Relaxed structures from a DFT study of the reaction Si-O + HCl → Si-Cl + H-O of one molecule with one Si-O bond in amorphous HfSiO4

They can include metastable forms, forms that only their symmetry keeps from distorting, and reference structures, such as a clean host or a free molecule. Many lattices were held, and may come from another functional. Learned potentials proposed many of the starting structures, and made any amorphous part.

A cell of the film with the gas or its products, at a minimum along the reaction's path (1 Cl, 1 H, 18 Hf, 72 O and 18 Si atoms), relaxed in r2SCAN+rVV10:
110
Lattice="11.5174 -0.1137 0.3405 -0.1137 11.4599 0.1998 0.3405 0.1998 11.2879" pbc="T T T"
H 1.338 4.231 0.696
O 0.643 8.464 0.975
O 4.494 0.001 1.07
O 8.582 2.235 1.258
O 8.164 11.267 1.304
Hf 1.079 1.394 1.376
O 1.053 3.538 1.388
Si 8.471 3.9 1.444
O 9.584 9.068 1.355
Si 10.661 7.833 1.486
O 11.103 0.081 1.599
O 10.016 4.333 1.748
O 7.424 6.993 1.962
O 3.364 9.223 2.108
O 2.426 6.292 2.226
Hf 7.653 9.194 2.212
Hf 1.824 8.186 2.51
Si 4.401 10.38 2.476
Hf 9.576 0.577 2.707
Si 11.22 3.759 2.652
O 7.52 4.124 2.737
O 5.858 9.762 2.675
O 2.071 1.003 2.949
O 10.573 7.096 2.94
O 10.966 2.232 3.097
O 4.923 6.298 3.284
Si 3.357 5.955 3.498
Hf 6.851 6.253 3.745
O 0.92 9.487 3.722
O 11.406 4.801 3.847
O 8.189 10.694 3.766
O 4.035 11.112 3.886
O 7.795 8.181 4.104
Si 2.972 0.631 4.225
Si 10.378 6.048 4.193
O 8.752 1.68 4.28
O 2.941 4.623 4.276
O 8.834 5.561 4.342
O 2.826 7.291 4.424
O 10.932 0.009 4.542
Hf 7.87 3.554 4.776
O 3.614 1.898 4.942
O 6.265 4.718 4.903
Si 0.438 10.466 4.87
Hf 7.308 0.221 5.061
O 6.504 2.07 5.252
O 10.922 6.697 5.537
O 1.78 11.308 5.473
Si 7.625 8.306 5.725
O 9.763 3.537 5.804
Hf 10.469 1.574 5.881
O 0.823 2.313 5.871
Hf 2.48 3.601 5.924
O 6.733 6.978 5.917
O 3.991 9.1 5.864
Si 3.178 7.693 5.964
O 6.626 9.591 6.08
O 5.258 11.471 6.344
O 8.674 0.254 6.414
O 11.328 9.504 6.436
O 4.483 3.92 6.588
O 8.91 8.539 6.642
Hf 4.984 1.985 6.689
Si 5.096 9.906 6.711
Hf 5.798 5.386 6.85
O 4.065 6.623 6.804
O 1.764 7.751 6.751
O 7.672 4.158 6.851
O 1.797 4.923 7.118
Hf 11.256 7.603 7.244
Si 9.228 4.037 7.309
O 11.04 0.292 7.364
O 3.065 1.983 7.388
Hf 1.495 0.82 7.523
Hf 9.58 10.249 7.689
O 9.793 2.643 8.044
O 9.721 5.352 8.052
O 6.237 2.204 8.207
O 4.826 9.709 8.272
O 2.309 10.665 8.402
Hf 2.336 6.293 8.492
O 0.26 6.659 8.547
O 6.273 5.519 8.772
O 10.554 8.827 8.815
O 0.596 1.914 8.919
O 2.934 8.102 9.133
Si 3.367 9.63 9.106
O 3.746 5.156 9.291
O 8.62 10.405 9.367
Si 10.636 2.386 9.478
Si 5.954 2.145 9.786
O 8.639 7.135 9.847
O 4.756 1.079 9.894
Si 5.2 5.085 9.931
Hf 10.329 5.744 10.011
O 10.603 3.796 10.239
O 9.8 1.292 10.343
O 5.539 3.566 10.427
Hf 9.322 8.95 10.493
O 3.677 10.176 10.601
O 7.201 1.596 10.66
Cl 1.374 5.761 10.82
Si 3.967 0.208 10.983
O 5.491 6.099 11.171
O 2.554 0.934 11.252
Hf 7.303 6.792 11.341
Si 8.569 1.263 11.375
O 8.398 5.005 11.456
O 10.478 7.215 11.483
O 7.536 8.866 11.488

A cell of the film after the reaction (1 Cl, 1 H, 18 Hf, 72 O and 18 Si atoms), relaxed in r2SCAN+rVV10:
110
Lattice="11.5174 -0.1137 0.3405 -0.1137 11.4599 0.1998 0.3405 0.1998 11.2879" pbc="T T T"
O 0.677 8.63 1.02
O 4.355 0.135 1.081
O 8.282 2.228 1.189
O 8.119 11.255 1.158
O 9.53 9.052 1.253
Si 8.278 3.898 1.409
Si 10.715 7.933 1.444
Hf 0.996 1.222 1.544
O 9.776 4.485 1.535
O 7.38 6.984 1.906
O 1.363 3.284 2.049
O 10.776 2.308 2.078
Si 11.279 3.914 2.104
Hf 7.608 9.2 2.113
O 2.442 6.356 2.198
O 3.314 9.321 2.161
O 10.938 11.265 2.218
O 5.822 9.8 2.441
Si 4.381 10.471 2.442
Hf 9.422 0.696 2.496
H 2.014 3.746 2.62
Hf 1.818 8.232 2.56
O 7.504 4.099 2.827
O 10.59 7.166 2.873
O 2.087 0.791 3.05
O 4.955 6.184 3.239
Si 3.377 5.936 3.436
O 11.272 4.734 3.526
Hf 6.878 6.231 3.712
O 8.079 10.806 3.674
O 1.028 9.444 3.9
O 4.19 11.154 3.917
O 7.689 8.231 4.011
O 2.884 4.552 4.104
Si 10.428 6.026 4.059
Si 3.058 0.578 4.298
O 8.964 1.711 4.285
O 8.864 5.646 4.332
O 2.933 7.244 4.423
O 11.128 0.038 4.793
Hf 8.012 3.602 4.783
O 3.658 1.928 4.913
O 6.371 4.719 4.954
Si 0.579 10.443 5.047
Hf 7.395 0.245 5.095
O 6.671 2.114 5.322
O 11.1 6.614 5.394
Si 7.598 8.358 5.635
O 1.953 11.264 5.63
O 9.903 3.597 5.759
O 4.053 9.132 5.827
Hf 2.485 3.615 5.864
O 6.724 7.026 5.89
Si 3.268 7.719 5.932
Hf 10.502 1.539 6.003
O 0.867 2.312 5.965
O 6.635 9.65 6.055
O 5.413 0.083 6.165
O 8.774 0.185 6.441
O 4.49 4.019 6.512
O 8.932 8.592 6.453
Hf 5.008 2.07 6.625
O 11.451 9.395 6.566
O 1.861 7.773 6.726
Si 5.115 9.972 6.7
O 4.147 6.677 6.838
O 7.846 4.332 6.911
O 1.83 5.046 6.938
Hf 5.898 5.401 6.855
Si 9.427 4.175 7.24
Hf 11.365 7.366 7.212
O 3.103 2.071 7.376
O 11.116 0.253 7.503
Hf 9.726 10.126 7.643
Hf 1.53 0.918 7.653
O 10.064 5.513 7.875
O 9.868 2.722 7.971
O 6.103 2.34 8.235
O 4.821 9.765 8.255
Hf 2.517 6.342 8.358
O 2.309 10.72 8.502
O 0.548 6.583 8.696
O 10.418 8.448 8.702
O 6.055 5.509 8.835
O 0.564 2.047 9.002
Si 3.39 9.665 9.138
O 2.999 8.121 9.159
O 8.827 10.36 9.354
Si 10.57 2.453 9.475
O 3.515 5.093 9.471
Si 5.767 2.176 9.797
O 4.515 1.171 9.881
O 8.643 6.924 9.948
Si 5.018 5.068 10.031
Hf 10.452 5.828 10.006
O 10.345 3.882 10.158
O 9.67 1.377 10.283
O 5.403 3.564 10.525
Hf 9.293 8.821 10.461
O 7.011 1.473 10.556
O 3.724 10.189 10.636
Si 3.817 0.244 10.998
O 5.281 6.147 11.209
O 2.333 0.813 11.269
Si 8.401 1.272 11.264
Cl 1.043 5.167 11.342
Hf 7.142 6.735 11.328
O 10.704 7.329 11.371
O 7.498 8.822 11.383
O 7.896 4.877 11.512

A cell of the film after the reaction (1 Cl, 1 H, 18 Hf, 72 O and 18 Si atoms), relaxed in r2SCAN+rVV10:
110
Lattice="11.572 0.3556 0.354 0.3579 11.0321 -0.2844 0.3497 -0.2862 11.2527" pbc="T T T"
Hf 0.555 9.748 -0.186
O 1.307 0.454 0.134
Hf 3.477 0.868 0.349
O 5.395 1.254 0.341
Si 7.213 7.16 0.273
O 8.242 11.203 0.303
O 10.226 9.391 0.391
O 4.051 10.004 0.632
Si 6.949 1.506 0.724
O 5.952 8.114 0.653
O 11.457 4.047 0.927
O 2.675 4.499 0.901
Si 9.472 10.651 1.165
H 2.668 9.391 1.304
O 10.48 0.591 1.497
Si 11.055 5.538 1.533
O 1.697 9.255 1.516
O 7.927 6.93 1.721
Hf 0.361 1.647 1.796
O 2.511 1.921 1.82
O 0.754 6.015 1.787
Si 2.111 5.244 2.184
O 7.085 1.964 2.279
O 7.473 4.487 2.344
O 5.002 3.524 2.559
O 9.915 5.509 2.642
O 8.972 10.203 2.617
Si 8.32 5.775 2.77
O 3.282 6.059 2.939
Si 6.551 3.333 2.985
Si 1.305 9.748 3.144
O 0.931 0.349 3.272
O 1.728 4.071 3.251
O 11.341 9.527 3.331
Hf 3.473 2.679 3.421
O 11.056 3.015 3.537
Cl 3.496 8.879 3.482
O 4.354 0.923 3.725
Si 9.898 9.993 3.946
O 8.107 6.032 4.356
O 6.64 3.373 4.6
Si 3.286 5.933 4.568
Hf 0.37 3.468 4.749
O 9.308 8.741 4.799
O 1.368 9.701 4.81
O 2.149 2.235 5.03
O 3.674 4.39 4.951
O 9.54 0.317 5.08
O 1.885 6.64 5.063
Si 4.543 0.449 5.255
O 6.228 10.568 5.287
O 4.346 6.899 5.365
O 3.587 10.757 5.574
O 10.815 5.387 5.72
Hf 1.257 0.516 5.996
O 4.748 1.908 6.054
Hf 8.762 5.466 6.084
Hf 2.664 8.583 6.054
O 11.311 2.335 6.243
O 7.14 7.97 6.292
Si 8.682 8.489 6.266
O 8.726 3.486 6.395
Hf 6.493 3.146 6.554
O 1.462 4.386 6.579
Hf 0.459 6.215 6.612
O 0.584 8.258 6.65
Si 7.125 10.862 6.615
O 7.364 1.317 6.693
Hf 9.518 1.474 6.731
Hf 3.134 3.236 6.688
Hf 5.554 7.028 6.899
O 9.509 7.237 6.931
O 8.478 9.99 6.899
O 6.88 5.389 7.088
O 4.481 8.825 7.348
O 11.008 0.166 7.394
O 1.963 10.087 7.359
O 2.224 1.639 7.52
O 2.447 6.985 7.538
O 4.804 3.908 7.561
O 6.156 10.825 7.903
Si 11.795 9.914 8.053
Si 5.017 9.866 8.516
O 9.185 1.567 8.701
O 7.166 3.237 8.674
O 4.837 6.393 8.663
O 11.368 6.1 8.835
O 10.553 9.06 8.754
Hf 1.666 0.738 9.247
Hf 6.022 4.83 9.228
O 0.377 2.191 9.348
O 3.928 10.79 9.291
Hf 2.767 6.598 9.416
Si 8.498 2.739 9.53
O 12.175 10.637 9.593
O 9.516 4.002 9.711
O 2.159 4.639 9.729
O 5.678 8.939 9.666
Hf 11.403 4.353 10.065
Hf 10.514 7.638 10.079
O 1.16 7.705 10.08
O 4.697 4.019 10.33
O 2.957 2.129 10.369
O 8.618 7.539 10.492
Si 3.182 3.7 10.646
O 7.02 5.577 10.732
O 3.816 7.44 10.864
O 7.948 2.324 10.995
Si 5.062 8.447 11.108
O 10.956 5.982 11.407

A cell of the film after the reaction (1 Cl, 1 H, 18 Hf, 72 O and 18 Si atoms), relaxed in r2SCAN+rVV10:
110
Lattice="11.2157 -0.1662 -0.1465 -0.1664 11.2739 -0.4924 -0.1392 -0.4889 11.7162" pbc="T T T"
O 2.48 9.544 -0.38
Si 8.088 10.312 -0.15
O -0.04 6.501 -0.117
O 6.985 9.058 -0.12
Si 9.206 3.073 0.028
O 8.553 6.867 0.033
Si 2.215 2.202 0.227
O 1.145 3.38 0.284
O 5.753 5.089 0.334
Hf 6.109 7.235 0.368
O 7.702 3.57 0.451
O 9.543 10.168 0.517
O 7.52 0.327 0.941
Hf 0.174 4.888 0.998
O 4.612 8.121 1.135
O 0.89 8.46 1.095
O 9.983 2.912 1.458
Hf 2.922 9.103 1.543
Si 8.738 6.805 1.645
Hf 5.77 0.642 1.792
O 2.496 1.773 1.778
Hf 10.803 9.474 1.835
O 3.805 10.953 1.838
O 5.708 2.539 1.964
O 9.79 5.617 2.144
O 1.567 5.755 2.06
O 7.197 6.43 2.072
Hf 6.349 4.355 2.317
O 1.392 10.684 2.252
O 9.348 8.098 2.41
Si 2.692 0.606 2.851
O 2.61 8.032 3.155
Si 1.817 6.67 3.36
Hf 9.938 2.455 3.504
O 4.888 4.822 3.46
O 6.206 0.18 3.67
O 7.849 4.021 3.659
Si 10.347 5.648 3.763
O 10.639 9.835 3.83
O 0.109 1.402 3.935
O 10.933 4.186 3.88
O 0.285 7.019 3.929
O 8.578 1.144 4.016
O 2.785 0.942 4.403
O 2.571 5.78 4.459
Si 7.16 0.883 4.749
Si 4.105 5.402 4.747
O 9.284 6.324 4.733
Hf 9.823 8.285 4.839
O 4.961 6.733 5.13
O 8.016 8.885 5.069
Hf 1.12 0.092 5.175
O 6.649 2.367 5.209
Si 7.562 3.699 5.254
O 1.642 9.599 5.375
O 9.103 3.332 5.787
O 3.986 4.344 5.94
O 5.5 9.232 5.914
Si 7.046 9.732 6.036
O 7.297 0.012 6.125
O 6.973 4.83 6.228
Si 4.92 7.788 6.329
O 0.741 6.718 6.74
O 10.442 8.71 6.728
O 0.907 0.95 6.897
O 3.448 7.804 6.995
Hf 1.495 8.59 6.999
H 1.764 3.111 7.253
Si 9.723 3.548 7.307
O 0.093 4.115 7.267
Si 3.798 4.053 7.516
O 5.885 7.259 7.573
O 7.54 9.414 7.58
Cl 5.346 2.571 7.706
O 2.606 2.822 7.679
Si 0.855 5.501 7.772
O 2.483 5.236 7.984
O 9.372 2.167 8.087
O 8.996 4.777 8.109
Hf 6.854 5.432 8.116
O 1.749 10.341 8.131
O 4.771 5.086 8.402
Hf 9.49 9.147 8.484
Hf 1.787 1.085 8.649
O 10.247 -0.271 8.96
O 8.061 7.027 8.957
O 2.021 8.104 9.023
Hf 3.727 6.813 9.074
O 0.201 5.865 9.21
O 3.809 0.704 9.305
Si 10.08 1.307 9.282
Hf 6.539 8.461 9.308
O 4.583 8.937 9.286
O 0.341 2.107 9.504
O 10.425 7.947 9.785
Hf 2.962 10.071 9.763
O 7.206 4.466 9.892
O 8.06 9.785 9.931
Hf 9.522 5.786 9.998
O 5.622 6.749 10.109
O 5.832 2.253 10.507
Si 4.494 1.371 10.631
O 9.194 1.389 10.674
O 2.765 6.328 10.69
Hf 1.065 7.397 10.753
O 1.816 0.42 10.971
Si 6.466 3.629 11.034
O 9.713 3.894 11.034
O 3.43 2.39 11.315
O 4.669 0.012 11.543

A cell of the film after the reaction (1 Cl, 1 H, 18 Hf, 72 O and 18 Si atoms), relaxed in r2SCAN+rVV10:
110
Lattice="11.5174 -0.1137 0.3405 -0.1137 11.4599 0.1998 0.3405 0.1998 11.2879" pbc="T T T"
Cl 4.346 3.72 0.533
O 7.938 2.408 0.885
O 4.651 -0.005 1.045
O 0.744 8.388 1.085
Hf 1.302 1.614 1.216
Si 8.166 3.939 1.31
O 9.667 9.055 1.254
O 0.67 3.47 1.407
Si 10.732 7.8 1.446
O 8.388 11.328 1.445
O 11.197 0.504 1.491
O 9.659 4.019 1.943
O 7.271 7.147 2.042
O 3.85 9.077 2.146
O 2.498 6.311 2.2
Hf 7.785 9.239 2.31
Hf 2.114 8.249 2.494
Si 4.584 10.465 2.519
O 7.185 4.285 2.586
Si 10.999 3.639 2.776
Hf 9.812 0.443 2.859
O 10.356 7.12 2.87
O 1.953 1.226 2.989
O 6.134 10.297 3.053
O 4.883 6.141 3.444
O 8.189 1.498 3.524
Si 3.296 5.871 3.528
O 10.61 2.323 3.717
O 1.11 9.501 3.714
O 11.312 4.849 3.788
Hf 6.811 6.195 3.815
O 8.614 10.388 3.832
O 3.803 11.113 3.762
Si 10.292 6.07 4.124
Si 2.884 0.707 4.186
O 7.654 8.11 4.201
O 2.824 4.583 4.335
O 8.775 5.489 4.264
Hf 7.796 3.382 4.39
O 2.779 7.239 4.418
O 11.067 -0.002 4.55
Hf 7.254 0.091 4.709
O 3.635 1.914 4.907
Si 0.53 10.422 4.881
O 6.43 4.607 5.069
O 6.578 1.989 5.225
O 10.833 6.738 5.466
O 1.795 11.343 5.503
Si 7.589 8.21 5.829
O 4.017 8.974 5.813
Hf 10.554 1.668 5.864
O 9.308 3.395 5.854
O 5.205 11.365 5.935
O 8.758 0.258 6.038
O 0.842 2.391 5.972
Hf 2.562 3.559 6.019
Si 3.134 7.621 5.965
O 6.702 6.894 6.093
O 6.666 9.536 6.184
O 11.318 9.45 6.383
Hf 5.041 1.795 6.584
O 4.573 3.767 6.644
Si 5.086 9.894 6.584
O 1.686 7.709 6.709
O 8.933 8.438 6.667
O 3.966 6.539 6.852
Hf 5.788 5.274 7.025
Hf 11.145 7.542 7.227
O 11.039 0.308 7.334
O 1.892 4.815 7.299
O 3.122 1.85 7.363
Si 9.066 4.059 7.386
O 7.491 4.289 7.51
Hf 9.552 10.292 7.51
Hf 1.454 0.865 7.625
O 6.404 1.374 7.948
O 9.767 5.446 7.898
O 9.849 2.756 8.091
O 4.744 9.942 8.136
Hf 2.248 6.395 8.465
O 2.188 10.699 8.531
O 0.26 6.653 8.662
O 10.52 8.837 8.75
O 0.592 2.024 8.983
O 5.433 5.222 9.035
O 2.992 8.191 9.06
Si 3.38 9.728 9.079
O 8.643 10.458 9.216
H 6.601 3.885 9.393
Si 6.405 1.639 9.534
Si 10.637 2.517 9.56
O 4.873 1.324 9.944
O 6.959 3.118 9.873
O 8.518 7.307 9.855
Hf 10.102 5.843 9.954
O 3.024 5.559 10.061
O 10.602 3.973 10.267
O 9.819 1.428 10.428
Si 4.575 5.44 10.414
Hf 9.333 9.092 10.416
O 7.297 0.714 10.517
O 3.882 10.257 10.53
Si 4.155 0.289 10.937
O 5.313 6.692 11.145
O 2.703 0.919 11.165
Si 8.543 1.2 11.401
O 8.357 5.281 11.437
Hf 7.197 7.054 11.413
O 10.664 7.147 11.415
O 7.585 9.07 11.558

A cell of the film after the reaction (1 Cl, 1 H, 18 Hf, 72 O and 18 Si atoms), relaxed in r2SCAN+rVV10:
110
Lattice="11.5174 -0.1137 0.3405 -0.1137 11.4599 0.1998 0.3405 0.1998 11.2879" pbc="T T T"
O 0.716 8.424 0.945
O 4.447 0.011 1.084
O 9.648 9.015 1.211
O 8.252 11.254 1.22
O 8.584 2.228 1.314
Hf 1.228 1.611 1.356
O 1 3.583 1.377
Si 10.73 7.791 1.415
O 11.184 0.372 1.456
Si 8.502 3.893 1.491
O 10.005 4.281 1.924
O 7.506 6.963 1.891
O 3.454 9.185 2.084
Hf 7.721 9.193 2.145
O 2.479 6.285 2.245
Hf 1.903 8.165 2.482
Si 4.452 10.369 2.468
Hf 9.652 0.575 2.642
O 5.936 9.804 2.563
Si 11.311 3.755 2.732
O 7.495 4.142 2.744
O 2.177 0.982 2.916
O 10.554 7.07 2.855
O 5.022 6.25 3.157
O 11.05 2.26 3.4
Si 3.469 5.963 3.471
Hf 6.927 6.199 3.679
O 8.288 10.655 3.661
O 1.004 9.355 3.773
O 11.486 4.852 3.901
O 4.109 11.048 3.918
O 7.873 8.129 3.963
Si 3.023 0.586 4.213
O 8.759 1.673 4.171
Si 10.411 6.065 4.15
O 3.063 4.649 4.285
O 8.89 5.515 4.347
O 3.053 7.333 4.418
O 10.88 11.316 4.609
Hf 7.895 3.538 4.776
O 6.285 4.69 4.891
Si 0.49 10.367 4.875
Hf 7.348 0.173 4.984
O 3.698 1.835 4.95
O 6.554 2.054 5.246
O 1.809 11.269 5.444
Hf 10.627 1.586 5.543
O 10.922 6.819 5.451
Si 7.585 8.369 5.553
O 6.517 9.62 5.653
O 0.922 2.36 5.761
O 6.737 6.995 5.774
O 9.774 3.449 5.858
Hf 2.585 3.598 5.888
Si 3.263 7.707 5.984
O 4.022 9.121 6.13
O 8.722 0.185 6.301
O 8.829 8.694 6.484
O 11.386 9.435 6.48
O 4.543 3.917 6.628
O 5.54 11.453 6.593
Hf 5.054 1.961 6.675
O 1.802 7.672 6.692
Hf 5.87 5.405 6.819
O 7.751 4.346 6.853
O 4.087 6.6 6.864
Si 5.247 9.868 6.891
O 11.045 0.382 7.139
O 1.858 4.893 7.099
Si 9.305 4.168 7.282
Hf 11.31 7.434 7.26
O 3.133 1.883 7.385
Hf 1.401 0.935 7.491
Hf 9.679 10.235 7.571
O 9.952 5.557 7.828
O 6.274 2.229 8.219
O 9.642 2.976 8.324
Cl 6.277 8.724 8.317
O 4.168 10.42 8.277
Hf 2.443 6.301 8.403
O 1.623 10.654 8.614
O 0.465 6.569 8.731
O 10.42 8.561 8.695
O 0.557 2.112 8.793
O 6.007 5.375 8.8
H 4.621 11.108 8.842
O 2.854 8.205 9.092
Si 2.848 9.779 9.203
O 8.912 10.498 9.367
Si 10.656 2.598 9.562
O 3.487 5.226 9.655
O 4.954 0.8 9.84
Si 5.973 2.089 9.779
O 8.586 7.044 9.841
Hf 10.285 5.802 9.938
Si 5.028 4.971 10.045
O 9.87 1.459 10.39
O 5.288 3.398 10.426
O 10.829 3.975 10.385
Hf 9.32 8.922 10.426
O 7.244 1.674 10.682
O 3.283 10.314 10.677
Si 3.928 0.29 11.004
O 2.732 1.334 11.159
O 5.506 5.921 11.273
Hf 7.277 6.729 11.342
Si 8.621 1.307 11.374
O 10.659 7.126 11.401
O 7.552 8.837 11.407
O 8.452 4.97 11.468

A cell of the film after the reaction (1 Cl, 1 H, 18 Hf, 72 O and 18 Si atoms), relaxed in r2SCAN+rVV10:
110
Lattice="11.2157 -0.1662 -0.1465 -0.1664 11.2739 -0.4924 -0.1392 -0.4889 11.7162" pbc="T T T"
O 2.542 9.48 -0.403
O 6.966 9.087 -0.166
Si 8.104 10.319 -0.184
O -0.028 6.51 -0.147
Si 9.248 3.054 0.008
O 8.574 6.951 0.062
Si 2.286 2.191 0.261
O 1.188 3.351 0.263
Hf 6.179 7.213 0.327
O 7.688 3.406 0.365
O 5.758 5.039 0.363
O 9.572 10.116 0.433
Hf 0.207 4.876 0.926
O 7.603 0.327 0.991
O 4.668 8.073 1.086
O 0.917 8.452 1.095
O 10.026 2.972 1.442
Hf 2.971 9.074 1.505
Hf 5.809 0.624 1.745
Si 8.782 6.818 1.663
O 2.611 1.86 1.835
Hf 10.829 9.501 1.785
O 3.843 10.932 1.768
O 5.707 2.516 1.979
O 1.576 5.699 2.059
O 9.889 5.656 2.111
O 7.242 6.399 2.071
O 1.431 10.698 2.199
Hf 6.309 4.327 2.291
O 9.37 8.129 2.416
Si 2.755 0.604 2.808
O 2.709 7.956 3.109
O 8.028 3.933 3.323
Si 1.868 6.631 3.336
Hf 9.884 2.493 3.446
O 4.905 4.858 3.485
O 6.2 0.139 3.645
Si 10.438 5.683 3.731
O 0.08 1.416 3.804
O 10.593 9.897 3.761
H 8.215 4.708 3.888
O 0.361 7.039 3.909
O 8.541 1.195 4.037
O 10.853 4.184 3.998
O 2.834 0.907 4.367
O 2.536 5.689 4.461
O 9.305 6.382 4.6
Si 7.125 0.869 4.718
Si 4.094 5.438 4.747
Hf 9.791 8.351 4.773
O 7.96 8.884 5.042
Hf 1.098 0.155 5.053
O 4.787 6.876 5.071
O 6.482 2.319 5.21
O 1.548 9.636 5.301
Cl 7.016 5.401 5.697
O 5.446 9.293 5.909
O 4.12 4.426 6.009
Si 7.007 9.748 6.017
O 7.29 0.03 6.115
O 8.847 3.231 6.067
Si 7.207 3.346 6.187
Si 4.81 7.873 6.319
O 0.948 1.11 6.721
O 0.626 6.825 6.696
O 10.363 8.78 6.684
O 3.343 7.907 6.983
Hf 1.394 8.711 6.968
O -0.026 4.206 7.236
Si 9.67 3.59 7.459
Si 3.577 4.275 7.524
O 5.72 7.282 7.585
O 7.477 9.421 7.559
O 6.66 3.507 7.66
Si 0.72 5.589 7.701
O 3.129 2.816 7.876
O 2.36 5.359 7.866
O 1.762 10.475 8.034
O 8.954 4.873 8.191
O 9.481 2.24 8.317
Hf 6.721 5.452 8.334
Hf 1.972 1.271 8.355
O 4.66 5.044 8.488
Hf 9.43 9.136 8.47
O 10.236 -0.31 8.94
Hf 3.686 6.931 9.036
O 8.014 7.122 8.974
O 1.939 8.205 8.999
O 0.163 5.929 9.181
O 3.874 0.651 9.277
Si 10.247 1.246 9.349
Hf 6.482 8.535 9.292
O 4.518 8.954 9.32
O 0.547 1.958 9.493
Hf 2.865 10.143 9.73
O 10.385 7.968 9.789
O 8.01 9.857 9.897
Hf 9.496 5.857 10.008
O 7.263 4.648 10.095
O 5.624 6.741 10.054
O 5.785 2.394 10.255
Si 4.543 1.394 10.558
O 2.729 6.34 10.606
Hf 1.05 7.428 10.731
O 9.415 1.312 10.773
Si 6.48 3.614 11.028
O 9.701 3.901 11.018
O 1.907 0.308 11.188
O 3.47 2.372 11.286
O 4.828 0.086 11.506

A cell of the film with the gas or its products, at a minimum along the reaction's path (1 Cl, 1 H, 18 Hf, 72 O and 18 Si atoms), relaxed in r2SCAN+rVV10:
110
Lattice="11.572 0.3556 0.354 0.3579 11.0321 -0.2844 0.3497 -0.2862 11.2527" pbc="T T T"
Hf 0.638 9.723 -0.13
O 1.237 0.492 0.068
Hf 3.458 0.739 0.269
O 5.355 1.263 0.33
Si 7.253 7.197 0.271
O 10.26 9.435 0.401
O 7.89 0.237 0.473
O 4.022 9.943 0.626
Si 6.914 1.537 0.691
O 5.997 8.139 0.695
O 11.51 3.892 0.788
O 2.783 4.304 0.999
Si 9.442 10.703 1.1
O 10.426 0.657 1.521
Si 11.124 5.356 1.479
Hf 0.322 1.677 1.701
O 7.984 6.935 1.705
O 1.294 9.287 1.705
O 2.463 1.784 1.752
O 0.836 5.697 1.838
O 7.034 1.978 2.254
O 7.278 4.542 2.316
Si 2.29 5.146 2.261
O 9.838 5.248 2.402
O 8.757 10.322 2.509
Si 8.316 5.704 2.678
O 4.937 3.473 2.831
O 3.361 6.209 2.875
Si 6.536 3.314 3.047
Si 0.913 9.915 3.133
Hf 3.447 2.363 3.337
O 0.782 0.509 3.414
O 11.338 3.307 3.406
O 2.143 4.125 3.531
O 4.363 0.63 3.609
O 10.934 10.015 3.751
Si 9.382 10.28 4.003
O 8.247 5.985 4.274
Cl 11.136 7.342 4.261
H 9.947 7.927 4.425
Si 3.425 6.28 4.506
O 1.682 9.568 4.534
O 6.842 3.322 4.625
Hf 0.482 3.472 4.806
O 8.819 8.914 4.752
O 2.239 2.193 5.011
O 1.954 6.703 5.046
O 4.229 7.624 5.048
Si 4.595 0.37 5.183
O 8.851 0.563 5.153
O 6.315 10.621 5.316
O 4.204 5.179 5.458
O 3.657 10.673 5.523
O 4.752 1.956 5.772
Hf 1.3 0.468 5.872
O 10.796 5.156 6.016
O 11.34 2.259 6.141
Hf 8.739 5.402 6.051
Hf 2.658 8.604 6.124
O 6.818 7.845 6.238
Si 8.316 8.432 6.253
O 8.728 3.425 6.46
O 1.617 4.384 6.468
Hf 0.546 6.212 6.537
Hf 6.538 3.115 6.578
Hf 3.24 3.187 6.666
Hf 5.269 6.735 6.664
O 0.616 8.265 6.683
Hf 9.493 1.524 6.803
O 9.273 7.236 6.794
Si 7.038 10.866 6.757
O 11.262 11.07 6.911
O 7.292 1.316 7.05
O 6.805 5.28 6.961
O 8.251 9.838 7.069
O 1.911 10.205 7.264
O 2.323 1.609 7.435
O 4.357 8.679 7.427
O 2.478 6.895 7.484
O 4.858 3.645 7.698
O 5.931 10.8 7.914
Si 11.71 9.917 8.024
Si 4.926 9.716 8.542
O 4.778 6.264 8.558
O 7.289 3.353 8.697
O 10.514 9.016 8.739
O 9.284 1.626 8.784
O 11.463 6.138 8.794
O 0.423 2.233 9.1
Hf 1.649 0.723 9.171
Hf 6.038 4.825 9.246
O 3.802 10.623 9.309
Hf 2.8 6.562 9.405
O 12.14 10.637 9.528
Si 8.56 2.806 9.586
O 5.657 8.866 9.698
O 9.589 4.05 9.803
O 2.243 4.621 9.808
Hf 11.497 4.37 9.972
Hf 10.59 7.638 10.101
O 1.234 7.735 10.063
O 2.998 2.087 10.309
O 4.784 3.986 10.412
O 8.699 7.546 10.519
Si 3.267 3.634 10.688
O 7.032 5.645 10.703
O 3.891 7.287 10.875
O 7.913 2.398 11.012
Si 5.056 8.383 11.157
O 11.146 5.944 11.393
